Calculated properties

Q: What does mBJ give for ZnNaP [P-6m2, no. 187]?
A: The theoretical offset of the smallest direct gap above E_g from the modified Becke–Johnson (mBJ) potential is 0.59 eV.

Q: What does r²SCAN give for CuRhZr2 [Fm-3m, no. 225]?
A: The net magnetization is 0.00 μB/atom.

Task: estimate the r2SCAN+rVV10, at 0 K, by one route result for metatitanic acid (TiO(OH)2) [Ima2, no. 46].
Answer: spontaneous polarization 53.2 μC/cm2

Task: estimate the GGA-PBEsol result for Ca3NaN [P6_3/mmc, no. 194].
Answer: ω_ln 13.5 meV and electron–phonon coupling constant times mean square phonon energy 82 meV²

Task: estimate the r²SCAN result for Co2MgB2 [Cmmm, no. 65].
Answer: net magnetization 0.00 μB/atom

Q: What does r2SCAN+rVV10 give for antifluorite potassium hexachloropalladate(IV)?
A: The crystallographic density D_x is 2.96 g cm⁻³, the E_hull (compound itself excluded from the hull) is -117 meV atom⁻¹ and the atomisation energy per atom is 3.04 eV per atom.

Q: What does r2SCAN+rVV10 give for LuYTe6 [Amm2]?
A: The net magnetization is 0.00 μB/atom.

Task: estimate the GGA-PBEsol result for Fe2BaN2 [Ibam, no. 72].
Answer: crystallographic density D_x 5.72 g cm⁻³ and N(E_F) 0.25 per eV per atom

Q: What does r2SCAN+rVV10 give for CuScSi [Pnma, no. 62]?
A: The solar absorption efficiency of a flat surface is 48 %, the localized surface plasmon resonance quality factor −ε_1/ε_2 at 633 nm is 0.00, the R at 633 nm is 51 %, the T_vis (daylight, 10 nm thick film) is 25 % and the reflectance difference between polarizations at 633 nm is 6 points.

Task: estimate the r²SCAN result for Al2Ru3La5 [I2_13, no. 199].
Answer: formation energy from the elements -0.47 eV per atom

Q: What does r²SCAN give for Pb3Sn(CO3)4 [R3m]?
A: The formation energy from the elements is -1.44 eV per atom.

Q: What does r²SCAN give for SnYbAs [P4/nmm, no. 129]?
A: The formation energy from the elements is -0.91 eV per atom.